Relaxed structures from a DFT study of these cases:
- an O vacancy with added 2 H near the interface of amorphous ZrO2 on amorphous Al2O3
- an O vacancy near the interface of amorphous ZrO2 on amorphous Al2O3

They can include metastable forms and reference structures, such as a clean host or a free molecule. Learned potentials proposed many of the starting structures, and made any amorphous part.

A periodic cell (Al52H2O157Zr40), relaxed in r2SCAN:
251
Lattice="11 0 0 0 11 0 0 0 23.5601" pbc="T T T"
O 0.697 4.512 0.131
Al 3.238 7.144 0.114
Zr 0.001 6.563 0.152
Zr 4.636 2.241 0.421
Zr 1.092 9.465 0.378
O 9.604 3.091 0.508
O 7.042 7.26 0.471
O 2.3 0.14 0.575
O 3.707 5.419 0.557
Zr 8.132 1.762 0.801
O 10.066 8.286 1.04
Zr 7.999 8.917 1.097
Zr 4.455 9.985 1.073
O 1.641 7.558 1.248
O 4.349 7.776 1.447
O 8.601 10.912 1.387
O 7.415 5.002 1.582
O 0.841 1.952 1.65
O 6.283 9.826 1.794
Zr 5.342 5.792 1.863
O 4.316 1.048 1.98
O 4.983 3.653 2
O 10.209 5.874 2.105
Zr 10.981 3.818 2.151
O 0.709 9.84 2.369
O 6.926 1.595 2.495
Zr 2.05 0.593 2.757
O 3.299 9.851 2.764
O 1.618 4.346 3.022
Zr 10.625 8.078 3.042
O 8.473 8.957 3.138
O 6.644 6.749 3.336
Zr 8.252 5.358 3.402
O 3.953 6.116 3.386
Zr 3.021 7.926 3.353
Zr 7.405 10.813 3.499
Zr 5.189 2.336 3.568
O 9.473 3.62 3.565
O 1.263 7.154 3.882
O 9.109 0.784 4.121
O 3.294 1.538 4.103
O 6.912 3.925 4.207
O 9.356 6.969 4.382
O 0.964 0.758 4.455
O 5.971 9.542 4.467
Zr 2.687 4.925 4.587
O 4.378 3.782 4.749
Zr 7.407 7.971 4.88
O 6.569 1.353 4.98
Zr 8.341 2.516 5.003
O 10.829 8.979 4.965
O 3.411 8.335 5.365
Zr 10.389 10.871 5.484
O 1.748 3.356 5.584
O 8.375 9.805 5.61
O 7.438 6.006 5.684
Zr 2.361 1.419 5.971
Zr 5.767 4.698 6.03
O 1.519 5.887 6.048
Zr 10.82 7.159 6.053
O 10.084 5.168 6.217
O 4.104 5.892 6.231
Zr 4.799 9.567 6.218
O 4.2 0.532 6.332
O 10.015 1.988 6.267
O 7.604 3.454 6.7
O 6.498 8.386 6.702
O 1.316 10.877 6.748
Zr 0.611 4.088 7.09
O 4.859 3.358 7.352
Zr 2.893 7.032 7.359
O 1.076 8.127 7.381
Zr 8.41 5.264 7.491
O 9.335 7.393 7.574
Zr 7.801 9.785 7.586
O 9.925 10.488 7.555
Zr 5.726 1.591 7.716
O 7.768 0.889 7.78
O 1.526 2.355 7.918
O 6.383 5.368 7.979
O 5.808 10.435 7.968
O 3.741 8.804 8.055
Zr 9.604 1.598 8.281
O 9.918 3.716 8.362
O 1.265 5.524 8.42
Zr 0.765 9.917 8.434
O 4.005 1.138 8.898
O 3.785 6.152 9.115
Zr 5.18 4.458 9.367
O 6.19 2.639 9.483
O 8.637 5.661 9.466
O 8.381 9.321 9.505
O 0.024 0.723 9.558
Zr 4.337 10.223 9.617
Zr 2.231 1.876 9.81
O 3.231 3.745 9.781
Zr 9.447 7.494 9.846
O 2.195 10.512 9.803
O 0.073 8.733 10.002
O 9.026 2.13 10.162
Zr 1.96 5.368 10.21
O 5.764 8.613 10.2
H 5.731 6.036 10.44
Zr 9.576 4.095 10.529
O 2.2 7.393 10.537
O 0.868 3.648 10.562
O 5.89 0.085 10.707
Zr 4.301 7.368 10.762
O 10.68 6.039 11.006
Zr 7.279 9.666 11.215
Zr 5.656 2.031 11.402
O 3.638 9.247 11.434
Zr 10.169 0.987 11.531
O 3.717 1.529 11.472
O 5.236 4.043 11.546
O 8.359 7.741 11.532
Zr 1.536 9.101 11.554
O 1.293 1.488 11.807
O 8.111 4.256 11.76
O 8.204 0.387 11.994
Al 0.986 3.27 12.343
O 3.589 6.039 12.277
O 10.894 10.161 12.281
O 10.26 2.939 12.352
H 6.06 6.769 12.412
Al 5.234 5.281 12.823
Al 10.795 6.267 12.77
Al 2.757 1.238 12.956
O 1.039 7.545 13.028
O 0.983 4.959 13.098
Al 7.623 7.261 13.13
O 6.393 1.956 13.231
O 7.069 9.04 13.174
O 2.083 10.45 13.369
O 2.3 2.948 13.541
Al 8.312 4.34 13.492
O 9.115 6.099 13.5
Al 8.043 1.252 13.63
Al 2.518 6.664 13.683
O 9.832 0.81 13.833
O 6.657 4.759 13.874
O 4.17 0.64 13.983
Al 0.305 10.707 14.042
O 3.469 8.123 14.182
O 8.604 2.848 14.404
Al 3.507 9.957 14.423
O 4.628 5.778 14.56
Al 5.585 1.336 14.805
O 7.111 0.305 14.855
Al 1.643 4.071 14.86
O 6.809 7.344 14.923
Al 6.894 9.533 14.877
O 0.88 1.218 15.036
Al 10.228 2.19 15.028
O 2.117 5.808 15.24
Al 4.879 7.514 15.167
O 10.889 3.88 15.385
Al 5.748 4.666 15.384
O 5.157 9.427 15.386
O 10.79 9.678 15.373
O 5.37 2.96 15.568
O 8.256 9.11 15.915
O 2.909 10.61 15.968
O 8.381 5.328 16.12
Al 2.191 1.255 16.218
O 2.424 3.121 16.178
Al 8.222 7.244 16.176
O 10.041 7.09 16.303
O 9.633 1.26 16.453
Al 10.216 5.186 16.544
Al 9.311 10.435 16.519
Al 0.073 8.482 16.652
O 5.189 0.826 16.772
O 4.365 7.322 16.847
Al 2.267 6.229 16.996
Al 4.332 10.279 17.077
O 5.923 4.921 17.155
Al 5.514 2.461 17.291
O 1.643 7.913 17.322
O 0.711 5.477 17.485
O 7.252 2.824 17.612
Al 7.7 4.637 17.594
O 8.033 0.005 17.824
Al 8.567 1.676 17.764
O 7.356 7.231 17.756
O 10.364 9.724 17.794
O 2.511 1.472 17.93
Al 2.558 3.323 17.96
Al 5.625 7.676 18.023
O 9.605 4.305 18.101
O 3.195 5.139 18.072
O 5.601 9.45 18.133
O 3.059 10.049 18.411
O 4.42 3.109 18.571
Al 4.898 4.992 18.651
Al 2.157 8.65 18.86
Al 6.997 10.179 18.942
O 1.166 3.51 19.102
Al 0.165 5.023 19.173
O 7.664 5.112 19.311
O 9.179 2.035 19.351
O 5.298 6.612 19.375
Al 10.688 10.363 19.417
Al 2.669 0.474 19.47
Al 8.018 6.941 19.495
O 9.754 6.841 19.634
O 0.848 0.617 19.746
Al 8.846 3.816 19.804
O 7.686 8.811 19.771
O 0.695 8.975 19.812
O 1.144 6.222 20.123
O 6.675 0.423 20.236
O 3.046 7.915 20.166
Al 0.968 2.3 20.385
O 5.32 4.431 20.425
O 2.728 1.994 20.461
Al 3.955 3.204 20.594
Al 0.026 7.534 20.576
O 9.43 10.749 20.565
Al 8.253 1.259 20.71
O 10.288 4.23 20.739
O 3.721 10.627 20.785
O 7.827 3.023 21.046
Al 2.688 6.305 21.008
Al 5.685 6.074 21.187
O 7.257 6.916 21.211
Al 5.262 0.266 21.449
O 2.97 4.52 21.351
Al 3.943 8.864 21.404
Al 7.225 8.645 21.471
O 5.056 2.209 21.584
O 5.647 9.355 21.682
Al 6.37 3.444 21.841
O 4.301 6.951 21.949
O 0.428 2.4 22.095
O 0.031 8.06 22.277
Al 9.497 10.596 22.325
O 8.428 0.981 22.47
Al 10.329 3.848 22.554
O 6.326 5.047 22.597
O 1.922 6.351 22.646
O 8.375 9.274 22.626
O 9.374 5.492 22.931
Al 2.464 4.545 23.12
O 3.093 8.925 23.052
O 0.037 10.953 23.055
O 5.089 0.331 23.229
O 2.751 2.77 23.43
Al 1.252 1.528 23.486
O 6.575 2.691 23.488
Al 7.702 5.715 23.497

A periodic cell (Al52H2O157Zr40), relaxed in r2SCAN:
251
Lattice="11 0 0 0 11 0 0 0 23.5601" pbc="T T T"
O 0.703 4.514 0.13
Al 3.278 7.136 0.087
Zr 0.019 6.568 0.155
Zr 4.621 2.254 0.428
Zr 1.12 9.473 0.383
O 9.608 3.101 0.514
O 3.726 5.406 0.538
O 7.102 7.272 0.452
O 2.311 0.16 0.557
Zr 8.134 1.788 0.823
O 10.118 8.294 1.043
Zr 4.505 9.979 1.034
Zr 8.053 8.915 1.078
O 1.678 7.554 1.252
O 4.398 7.763 1.399
O 8.633 10.937 1.39
O 7.436 4.991 1.574
O 0.85 1.945 1.655
O 6.336 9.828 1.742
Zr 5.355 5.774 1.868
O 4.355 1.058 1.979
O 5.002 3.654 1.994
O 10.227 5.872 2.101
Zr 0.012 3.81 2.159
O 0.766 9.815 2.385
O 6.972 1.609 2.557
O 3.33 9.86 2.666
Zr 2.087 0.59 2.755
O 1.64 4.328 3.039
Zr 10.661 8.043 3.059
O 8.532 8.944 3.112
Zr 2.999 7.918 3.233
O 6.669 6.723 3.335
Zr 8.289 5.346 3.397
O 3.962 6.119 3.357
Zr 7.464 10.795 3.468
Zr 5.204 2.353 3.585
O 9.502 3.609 3.566
O 1.276 7.061 3.898
O 3.328 1.541 4.112
O 9.124 0.764 4.164
O 6.946 3.916 4.196
O 0.988 0.748 4.449
O 9.402 6.953 4.386
O 6.079 9.559 4.396
Zr 2.686 4.981 4.597
O 4.408 3.859 4.697
Zr 7.467 7.957 4.857
Zr 8.374 2.506 5.017
O 10.908 8.954 4.967
O 6.535 1.396 5.084
O 3.479 8.444 5.087
Zr 10.43 10.835 5.511
O 1.794 3.387 5.604
O 8.463 9.73 5.606
O 7.518 5.982 5.671
Zr 2.345 1.421 5.972
Zr 5.826 4.741 5.971
O 1.61 5.899 6.14
Zr 10.91 7.14 6.072
Zr 4.812 9.539 6.092
O 10.056 1.982 6.27
O 10.18 5.159 6.256
O 4.178 5.929 6.323
O 4.168 0.505 6.355
O 6.525 8.354 6.635
O 7.685 3.47 6.697
O 1.308 10.873 6.762
O 4.857 3.304 7.226
Zr 0.72 4.113 7.175
O 1.132 8.098 7.429
Zr 5.762 1.47 7.52
Zr 8.486 5.25 7.515
Zr 2.95 6.954 7.579
O 9.394 7.32 7.617
Zr 7.835 9.734 7.564
O 9.942 10.468 7.567
O 7.806 0.851 7.66
O 3.792 8.786 7.749
O 1.604 2.332 7.913
O 5.859 10.392 7.925
O 6.411 5.357 7.957
Zr 9.598 1.613 8.252
O 10.011 3.731 8.405
O 1.381 5.539 8.515
Zr 0.78 9.867 8.455
O 4.112 1.093 9.056
Zr 5.079 4.321 9.062
O 6.242 2.54 9.243
O 3.924 6.081 9.332
O 0.042 0.734 9.528
O 8.621 5.583 9.538
O 8.421 9.275 9.477
Zr 4.389 9.849 9.516
Zr 2.273 1.746 9.806
O 3.197 3.652 9.77
O 2.228 10.412 9.813
Zr 9.498 7.442 9.887
O 0.092 8.715 10.035
O 8.967 2.17 10.118
O 5.854 8.458 10.201
Zr 2.015 5.326 10.36
Zr 9.622 4.063 10.599
O 0.789 3.684 10.651
O 2.164 7.307 10.727
O 5.829 10.895 10.771
Zr 5.485 1.804 10.96
Zr 4.336 7.415 11.017
O 5.507 4.204 11.113
O 10.66 6.06 11.098
Zr 7.34 9.595 11.198
Zr 10.172 0.856 11.458
O 3.617 1.682 11.534
O 8.441 7.766 11.56
Zr 1.573 9.045 11.618
O 3.669 9.214 11.687
O 1.245 1.431 11.806
O 8.234 0.313 11.93
O 8.338 4.508 12.151
O 10.143 2.719 12.293
H 6.202 6.655 12.323
O 10.881 10.092 12.33
Al 0.844 3.183 12.389
Al 6.672 4.097 12.369
O 3.207 5.757 12.355
O 6.623 2.314 12.621
H 3.876 5.107 12.615
Al 10.778 6.303 12.875
Al 2.688 1.264 12.978
Al 7.56 7.27 13.102
O 1.099 7.479 13.167
O 7.044 9.045 13.165
O 0.615 4.781 13.255
O 2.036 10.496 13.422
Al 8.031 1.413 13.454
O 2.183 2.94 13.573
O 9.126 6.354 13.727
O 4.169 0.692 13.918
O 9.732 0.759 13.893
Al 2.62 6.666 13.905
O 6.668 4.727 14.015
Al 0.241 10.696 14.063
Al 8.465 4.634 14.18
O 3.477 8.196 14.248
Al 3.495 10.007 14.389
O 8.588 2.874 14.465
O 6.952 0.496 14.6
O 4.369 5.915 14.7
Al 6.873 9.702 14.778
Al 1.471 4.068 14.867
O 6.753 7.331 14.944
Al 5.403 1.262 15.004
O 0.803 1.217 15.071
Al 10.153 2.14 15.078
Al 4.901 7.579 15.21
Al 5.458 4.712 15.283
O 1.917 5.795 15.313
O 5.18 9.559 15.378
O 10.773 9.673 15.427
O 5.231 2.962 15.502
O 10.77 3.848 15.516
O 8.195 9.223 15.843
O 8.397 5.245 15.997
O 2.938 10.697 15.953
Al 8.181 7.354 16.104
Al 2.119 1.285 16.24
O 2.327 3.152 16.196
O 9.957 7.103 16.409
O 9.62 1.25 16.519
Al 9.313 10.449 16.535
Al 10.197 5.2 16.633
Al 0.033 8.476 16.698
O 5.177 0.88 16.812
O 4.383 7.505 16.898
Al 2.164 6.219 17.037
O 5.846 4.885 17.086
Al 4.324 10.275 17.082
Al 5.47 2.575 17.269
O 1.61 7.917 17.339
Al 7.638 4.654 17.53
O 7.216 2.844 17.566
O 0.648 5.501 17.586
O 7.366 7.216 17.707
O 7.989 0.019 17.815
Al 8.514 1.687 17.775
O 10.309 9.711 17.832
O 2.483 1.5 17.942
Al 2.507 3.35 17.973
Al 5.655 7.747 18.048
O 9.518 4.339 18.103
O 3.168 5.184 18.074
O 5.602 9.515 18.173
O 3.033 10.066 18.396
O 4.376 3.152 18.572
Al 4.877 5.042 18.642
Al 2.156 8.658 18.862
Al 7.001 10.213 18.975
O 1.129 3.531 19.135
O 9.131 2.063 19.349
Al 0.117 5.048 19.261
O 7.588 5.125 19.264
O 5.319 6.647 19.366
Al 10.678 10.37 19.433
Al 2.663 0.485 19.468
Al 8.013 6.936 19.475
O 9.749 6.816 19.655
O 0.842 0.62 19.753
Al 8.784 3.842 19.789
O 7.68 8.807 19.753
O 0.688 8.98 19.815
O 1.131 6.234 20.166
O 3.047 7.92 20.162
O 6.681 0.445 20.263
Al 0.967 2.298 20.395
O 5.294 4.463 20.418
O 2.724 2.001 20.463
Al 3.944 3.224 20.585
Al 0.016 7.549 20.592
O 9.419 10.777 20.567
Al 8.247 1.292 20.73
O 10.227 4.245 20.743
O 3.73 10.634 20.766
O 7.795 3.05 21.047
Al 2.688 6.314 21.015
Al 5.698 6.084 21.181
O 7.271 6.919 21.198
O 2.951 4.526 21.344
Al 5.258 0.288 21.444
Al 3.951 8.874 21.392
Al 7.237 8.647 21.469
O 5.044 2.233 21.575
O 5.656 9.359 21.68
Al 6.351 3.456 21.861
O 4.31 6.954 21.937
O 0.415 2.412 22.092
O 0.043 8.069 22.284
Al 9.506 10.629 22.33
O 8.447 1.018 22.482
Al 10.321 3.859 22.56
O 6.334 5.064 22.597
O 8.397 9.293 22.606
O 1.935 6.358 22.654
O 9.391 5.502 22.933
O 3.106 8.927 23.037
Al 2.465 4.548 23.117
O 0.053 10.958 23.053
O 5.096 0.357 23.211
O 2.739 2.776 23.424
Al 1.249 1.533 23.485
O 6.568 2.692 23.497
Al 7.722 5.712 23.5

A periodic cell (Al52H2O157Zr40, charge +4), relaxed in r2SCAN:
251
Lattice="11 0 0 0 11 0 0 0 23.5601" pbc="T T T"
O 0.707 4.49 0.116
Zr 0.011 6.523 0.149
Zr 1.112 9.439 0.298
Zr 4.609 2.21 0.386
O 2.318 0.112 0.503
O 9.604 3.067 0.516
O 3.808 5.347 0.506
O 6.968 7.184 0.508
Zr 8.113 1.763 0.786
O 9.941 8.185 0.993
Zr 7.955 8.852 1.032
Zr 4.438 9.964 1.026
O 1.411 7.584 1.448
O 4.323 7.701 1.428
O 8.514 10.887 1.414
O 7.438 4.936 1.537
O 0.86 1.905 1.607
O 6.242 9.754 1.788
Zr 5.389 5.729 1.858
O 4.304 1.019 1.965
O 4.984 3.624 2.026
Zr 0.035 3.752 2.123
O 10.191 5.76 2.086
O 0.634 9.901 2.282
O 6.952 1.591 2.586
Zr 2.046 0.549 2.699
O 3.235 9.777 2.679
Zr 10.656 8.103 2.925
O 1.678 4.266 3.031
O 8.493 8.913 3.094
Zr 2.967 7.828 3.205
Zr 8.36 5.309 3.288
O 3.978 6.056 3.389
O 6.702 6.651 3.37
Zr 7.43 10.737 3.387
Zr 5.197 2.324 3.542
O 9.539 3.574 3.585
O 1.208 7.013 3.976
O 3.357 1.45 4.125
O 9.055 0.729 4.171
O 6.971 3.902 4.21
O 0.947 0.815 4.388
O 9.434 6.937 4.35
O 6.071 9.525 4.463
Zr 2.731 4.872 4.575
O 4.428 3.755 4.821
Zr 7.508 7.884 4.829
O 10.945 9.004 4.844
Zr 8.388 2.503 4.973
O 3.439 8.276 5.141
O 6.489 1.403 5.162
Zr 10.425 10.834 5.439
O 1.739 3.348 5.611
O 8.493 9.65 5.646
O 7.558 5.943 5.751
Zr 0.104 7.136 5.805
Zr 2.352 1.404 5.885
Zr 5.88 4.69 6.015
O 1.701 5.835 6.142
Zr 4.814 9.332 6.083
O 10.05 1.95 6.274
O 4.159 0.349 6.439
O 10.251 5.333 6.427
O 4.227 5.814 6.509
O 6.524 8.208 6.637
O 1.347 10.823 6.614
O 7.752 3.457 6.718
Zr 5.855 1.286 7.216
Zr 0.766 4.119 7.217
O 5.082 3.179 7.374
O 1.036 8.036 7.433
Zr 8.477 5.264 7.509
O 10.025 10.456 7.532
Zr 2.881 6.829 7.648
Zr 7.941 9.54 7.558
O 7.8 0.754 7.737
O 9.136 7.532 7.757
O 5.92 10.235 7.849
O 1.744 2.33 7.925
O 3.759 8.681 7.957
O 6.46 5.286 8.075
Zr 9.593 1.529 8.22
Zr 0.909 9.952 8.334
O 10.01 3.705 8.413
O 1.579 5.385 8.584
Zr 5.022 4.259 9.093
H 6.121 7.716 9.101
O 4.844 1.231 9.167
O 4.062 6.071 9.321
Zr 4.434 10.091 9.361
O 2.481 10.793 9.383
O 0.072 0.738 9.532
O 8.614 5.663 9.592
O 8.611 9.453 9.581
Zr 9.753 7.608 9.7
Zr 2.173 1.866 9.857
O 5.922 8.262 9.881
O 3.237 3.681 10.032
O 0.282 8.859 10.035
O 8.93 2.094 10.108
O 2.269 7.333 10.391
O 0.814 3.506 10.523
Zr 9.707 3.934 10.5
O 6.011 3.398 10.602
Zr 1.981 5.307 10.642
O 5.865 10.551 10.829
O 10.781 6.051 10.938
Zr 4.338 7.204 10.999
Al 7.701 6.063 11.092
Zr 5.556 1.48 11.201
O 3.692 9.145 11.225
O 8.433 7.618 11.327
Zr 7.508 9.535 11.261
O 6.006 5.856 11.412
Zr 10.148 0.837 11.493
O 3.632 1.43 11.478
Zr 1.583 8.924 11.7
O 1.233 1.365 11.821
O 8.194 4.533 11.832
O 8.13 0.312 11.977
O 10.166 2.792 12.237
O 3.377 5.9 12.204
Al 6.506 4.104 12.251
O 10.869 10.054 12.31
Al 0.906 3.103 12.36
O 6.523 2.324 12.8
O 1.058 4.823 12.796
Al 10.917 6.178 12.777
Al 2.704 1.165 12.991
O 1.189 7.439 13.002
O 6.823 8.924 13.155
H 6.943 7.982 13.384
O 2.072 10.402 13.371
Al 7.984 1.397 13.568
O 2.21 2.832 13.575
O 9.516 5.905 13.693
O 9.767 0.798 13.789
Al 2.825 6.507 13.822
O 4.208 0.612 13.881
O 6.683 4.755 13.912
O 3.537 8.164 14.107
Al 0.241 10.672 14.068
Al 8.445 4.646 14.251
O 8.6 2.874 14.446
Al 3.497 9.963 14.453
O 6.934 0.361 14.612
O 4.401 5.896 14.695
Al 1.62 3.985 14.904
Al 6.79 9.528 14.906
O 0.81 1.177 15.045
Al 5.412 1.213 15.015
Al 10.191 2.153 15.046
Al 5.512 4.684 15.238
O 1.962 5.748 15.221
O 6.604 7.524 15.189
Al 4.823 7.561 15.286
O 10.866 3.85 15.365
O 10.772 9.651 15.398
O 5.282 2.933 15.459
O 5.066 9.562 15.456
O 8.23 9.217 15.855
O 8.356 5.263 15.983
O 2.887 10.681 15.959
Al 8.144 7.368 16.147
O 2.401 3.08 16.203
Al 2.085 1.243 16.276
O 9.925 7.102 16.394
O 9.601 1.253 16.457
Al 9.305 10.451 16.544
Al 10.222 5.227 16.552
Al 0.013 8.464 16.691
O 5.15 0.881 16.814
O 4.228 7.425 16.944
Al 2.229 6.234 16.993
O 5.835 4.856 17.066
Al 4.287 10.294 17.119
Al 5.477 2.583 17.25
O 1.589 7.913 17.317
O 7.224 2.848 17.549
Al 7.64 4.669 17.541
O 0.68 5.497 17.508
Al 8.515 1.69 17.748
O 7.343 7.16 17.745
O 7.983 0.022 17.795
O 10.321 9.722 17.816
O 2.436 1.469 17.967
Al 2.514 3.321 17.988
O 9.529 4.354 18.045
Al 5.606 7.688 18.027
O 3.154 5.138 18.057
O 5.587 9.464 18.14
O 3.021 10.057 18.421
O 4.368 3.112 18.56
Al 4.854 4.99 18.623
Al 2.138 8.638 18.847
Al 6.986 10.191 18.936
O 1.109 3.527 19.099
Al 0.113 5.054 19.199
O 9.14 2.043 19.326
O 7.602 5.096 19.288
O 5.292 6.594 19.355
Al 10.667 10.357 19.429
Al 2.623 0.476 19.496
Al 8.026 6.916 19.474
O 9.76 6.797 19.641
O 7.685 8.796 19.72
O 0.81 0.611 19.778
Al 8.796 3.813 19.776
O 0.676 8.966 19.813
O 6.667 0.419 20.242
O 1.116 6.206 20.184
O 3.027 7.902 20.163
Al 0.921 2.31 20.371
O 5.295 4.405 20.4
O 2.687 2.006 20.47
Al 3.927 3.2 20.588
Al 0.014 7.535 20.588
O 9.394 10.746 20.56
Al 8.242 1.26 20.705
O 10.24 4.214 20.721
O 3.696 10.634 20.794
Al 2.673 6.294 21.005
O 7.815 3.01 21.052
Al 5.723 6.036 21.122
O 7.275 6.914 21.201
Al 5.255 0.264 21.432
O 2.951 4.523 21.352
Al 7.214 8.649 21.411
Al 3.935 8.881 21.354
O 5.023 2.199 21.593
O 5.636 9.347 21.654
Al 6.348 3.421 21.825
O 4.351 6.927 21.898
O 0.391 2.386 22.085
O 0.082 8.059 22.299
Al 9.478 10.585 22.312
O 8.42 0.974 22.482
Al 10.306 3.827 22.533
O 6.34 5.026 22.55
O 8.347 9.258 22.601
O 1.988 6.373 22.724
O 9.383 5.481 22.922
O 3.123 8.864 23.047
O 0.024 10.921 23.044
Al 2.477 4.523 23.114
O 5.109 0.317 23.22
Al 1.249 1.5 23.431
O 2.736 2.749 23.414
Al 7.701 5.691 23.446
O 6.55 2.683 23.502
Al 3.478 7.064 23.514
